Task: estimate the HSE06 on r2SCAN geometries result for Ge (Fd-3m) with V on 3.12% of the Ge sites (1.4×10²¹ cm⁻³) (periodic array of neutral dopants, at the undoped r2SCAN lattice, no spin-orbit coupling, conduction band edge taken at L) (remark: this method missed its lab check).
Answer: increase in the optical gap ΔEg,opt 0.824 eV, optical m* for p-type carriers 0.468 m0 and unscreened plasma energy ħω_p 2.01 eV

Task: estimate the LAK on r2SCAN geometries result for F-43m InSb containing 4.5×10²⁰ cm⁻³ of Be_In defects (3.12% of In sites) (ordered neutral dopants, r2SCAN+rVV10 lattice parameters of the pristine host, spin-orbit coupling neglected) (remark: the same calculation in HSE06 missed its lab check).
Answer: increase in the optical gap ΔEg,opt 0.408 eV, optical m* for p-type carriers 0.388 m0 and unscreened plasma energy ħω_p 1.27 eV

Task: estimate the LAK on r2SCAN geometries result for InN:Te (P6_3mc, N_Te = 8.9×10²⁰ cm⁻³, substitutional on 2.78% of the N sublattice) (non-SOC calculation, ordered array of neutral impurities, host at its undoped r2SCAN lattice constants) (remark: the same calculation in HSE06 missed its lab check).
Answer: absorption-edge blueshift of the pristine host in the rigid-band approximation (RBA) at equivalent electron doping 1.673 eV, Drude effective mass of the dopant-free host with as many conduction electrons, modelled with rigid bands 0.413 m0 and unscreened plasma energy of the undoped host in the rigid-band approximation at the same electron concentration 1.72 eV

Q: What does r²SCAN give for Al-doped ZnTe (F-43m, 6.25% of Zn sites substituted, 1.1×10²¹ cm⁻³) (ordered neutral dopants, r2SCAN+rVV10 lattice parameters of the pristine host, spin-orbit coupling neglected) (remark: the same calculation in HSE06 missed its lab check)?
A: The absorption-edge blueshift of the pristine host in the rigid-band approximation (RBA) at equivalent electron doping is 0.777 eV, the Drude effective mass of the dopant-free host with as many conduction electrons, modelled with rigid bands is 0.283 m0 and the unscreened plasma energy of the undoped host in the rigid-band approximation at the same electron concentration is 2.33 eV.

Task: estimate the r²SCAN result for InN:O (P6_3mc, N_O = 8.9×10²⁰ cm⁻³, substitutional on 2.78% of the N sublattice) (non-SOC calculation, ordered array of neutral impurities, host at its undoped r2SCAN lattice constants) (remark: the same calculation in HSE06 missed its lab check).
Answer: absorption-edge blueshift of the pristine host in the rigid-band approximation (RBA) at equivalent electron doping 1.741 eV, Drude effective mass of the dopant-free host with as many conduction electrons, modelled with rigid bands 0.426 m0 and unscreened plasma energy of the undoped host in the rigid-band approximation at the same electron concentration 1.70 eV

Task: estimate the r²SCAN result for GaAlAs2 (P-4m2) at a substitutional Be doping level of 1.4×10²¹/cm³ (12.5% of Ga positions) (non-SOC calculation, ordered alloy host at its undoped r2SCAN lattice constants, periodic neutral impurity array) (remark: the same calculation in HSE06 missed its lab check).
Answer: Burstein–Moss shift of the undoped host at the same hole concentration in the rigid-band approximation 0.392 eV, conductivity effective mass of the undoped host with the same number of holes in the rigid-band model 0.510 m0 and unscreened Drude plasma frequency of the pure host with equivalent rigid-band hole doping 1.92 eV

Q: What does r²SCAN give for F-43m GaSb containing 2.7×10²⁰ cm⁻³ of Mg_Ga defects (1.56% of Ga sites) (ordered neutral dopants, r2SCAN+rVV10 lattice parameters of the pristine host, spin-orbit coupling neglected) (remark: the same calculation in HSE06 missed its lab check)?
A: The increase in the optical gap ΔEg,opt is 0.306 eV, the optical m* for p-type carriers is 0.313 m0 and the unscreened plasma energy ħω_p is 1.10 eV.

Q: What does LAK on r2SCAN geometries give for GaAlAs2 in the P-4m2 structure with 6.25% substitution of Al by Zn (6.8×10²⁰ cm⁻³) (non-SOC calculation, ordered alloy host at its undoped r2SCAN lattice constants, periodic neutral impurity array) (remark: the same calculation in HSE06 missed its lab check)?
A: The Burstein–Moss shift of the undoped host at the same hole concentration in the rigid-band approximation is 0.220 eV, the conductivity effective mass of the undoped host with the same number of holes in the rigid-band model is 0.498 m0 and the unscreened Drude plasma frequency of the pure host with equivalent rigid-band hole doping is 1.38 eV.

Q: What does r²SCAN give for Al:CdS in the wurtzite (P6₃mc) structure at [Al] = 2.8×10²⁰ cm⁻³, i.e. 1.39% of the Cd sites (ordered neutral dopants, r2SCAN+rVV10 lattice parameters of the pristine host, spin-orbit coupling neglected) (remark: the same calculation in HSE06 missed its lab check)?
A: The absorption-edge blueshift of the pristine host in the rigid-band approximation (RBA) at equivalent electron doping is 0.768 eV, the Drude effective mass of the dopant-free host with as many conduction electrons, modelled with rigid bands is 0.305 m0 and the unscreened plasma energy of the undoped host in the rigid-band approximation at the same electron concentration is 1.12 eV.

Task: estimate the TASK on r2SCAN geometries result for La-doped InGaZnO4 (R3m, 6.25% of Zn sites, 7.7×10²⁰ cm⁻³) (gallium and zinc occupying different crystal layers, neutral dopant superlattice, r2SCAN cell parameters of the undoped host, SOC excluded) (remark: the same calculation in HSE06 missed its lab check).
Answer: absorption-edge blueshift of the pristine host in the rigid-band approximation (RBA) at equivalent electron doping 0.922 eV, Drude effective mass of the dopant-free host with as many conduction electrons, modelled with rigid bands 0.402 m0 and unscreened plasma energy of the undoped host in the rigid-band approximation at the same electron concentration 1.62 eV

Task: estimate the r²SCAN result for cubic ZnS (F-43m) containing 4.0×10²⁰ cm⁻³ substitutional Al on Zn sites (1.56% site fraction) (non-SOC calculation, ordered array of neutral impurities, host at its undoped r2SCAN lattice constants) (remark: the same calculation in HSE06 missed its lab check).
Answer: absorption-edge blueshift of the pristine host in the rigid-band approximation (RBA) at equivalent electron doping 0.794 eV, Drude effective mass of the dopant-free host with as many conduction electrons, modelled with rigid bands 0.360 m0 and unscreened plasma energy of the undoped host in the rigid-band approximation at the same electron concentration 1.24 eV

Task: estimate the LAK on r2SCAN geometries result for Ge-doped In2O3 (Ia-3, 4.8×10²⁰ cm⁻³, 1.56% of In sites substituted) (charge-neutral periodic doping, site bonded to 6 oxygen atoms, cell fixed to the undoped r2SCAN lattice, dopant site symmetry -3, no spin-orbit interaction) (remark: the same calculation in HSE06 missed its lab check; another form is close in energy, and other methods may prefer it).
Answer: absorption-edge blueshift of the pristine host in the rigid-band approximation (RBA) at equivalent electron doping 0.821 eV, Drude effective mass of the dopant-free host with as many conduction electrons, modelled with rigid bands 0.335 m0 and unscreened plasma energy of the undoped host in the rigid-band approximation at the same electron concentration 1.40 eV

Q: What does r²SCAN give for F-43m InSb containing 4.5×10²⁰ cm⁻³ of Ge_In defects (3.12% of In sites) (ordered neutral dopants, r2SCAN+rVV10 lattice parameters of the pristine host, spin-orbit coupling neglected) (remark: the same calculation in HSE06 missed its lab check)?
A: The absorption-edge blueshift of the pristine host in the rigid-band approximation (RBA) at equivalent electron doping is 1.016 eV, the Drude effective mass of the dopant-free host with as many conduction electrons, modelled with rigid bands is 0.181 m0 and the unscreened plasma energy of the undoped host in the rigid-band approximation at the same electron concentration is 1.86 eV.

Q: What does TASK on r2SCAN geometries give for F-43m InSb containing 9.0×10²⁰ cm⁻³ of Se_Sb defects (6.25% of Sb sites) (ordered neutral dopants, r2SCAN+rVV10 lattice parameters of the pristine host, spin-orbit coupling neglected) (remark: the same calculation in HSE06 missed its lab check; the sampled k-points may miss some valleys)?
A: The increase in the absorption threshold energy on adding the same number of electrons to the undoped host in jellium is 1.194 eV, the optical effective mass of the undoped host with the same number of electrons added in a jellium background is 0.213 m0 and the unscreened plasma frequency of the undoped host with the same number of electrons in a jellium background is 2.41 eV.

Task: estimate the r²SCAN result for F-43m GaSb containing 2.7×10²⁰ cm⁻³ of Ge_Sb defects (1.56% of Sb sites) (ordered neutral dopants, r2SCAN+rVV10 lattice parameters of the pristine host, spin-orbit coupling neglected) (remark: the same calculation in HSE06 missed its lab check).
Answer: Burstein–Moss shift of the undoped host at the same hole concentration in the rigid-band approximation 0.307 eV, conductivity effective mass of the undoped host with the same number of holes in the rigid-band model 0.304 m0 and unscreened Drude plasma frequency of the pure host with equivalent rigid-band hole doping 1.12 eV

Q: What does r²SCAN give for F-43m GaSb containing 5.5×10²⁰ cm⁻³ of Hg_Ga defects (3.12% of Ga sites) (ordered neutral dopants, r2SCAN+rVV10 lattice parameters of the pristine host, spin-orbit coupling neglected) (remark: the same calculation in HSE06 missed its lab check)?
A: The increase in the optical gap ΔEg,opt is 0.410 eV, the optical m* for p-type carriers is 0.322 m0 and the unscreened plasma energy ħω_p is 1.53 eV.

Q: What does LAK on r2SCAN geometries give for F-43m CdTe containing 2.3×10²⁰ cm⁻³ of Na_Cd defects (1.56% of Cd sites) (ordered neutral dopants, r2SCAN+rVV10 lattice parameters of the pristine host, spin-orbit coupling neglected) (remark: the same calculation in HSE06 missed its lab check)?
A: The Burstein–Moss shift of the undoped host at the same hole concentration in the rigid-band approximation is 0.164 eV, the conductivity effective mass of the undoped host with the same number of holes in the rigid-band model is 0.604 m0 and the unscreened Drude plasma frequency of the pure host with equivalent rigid-band hole doping is 0.718 eV.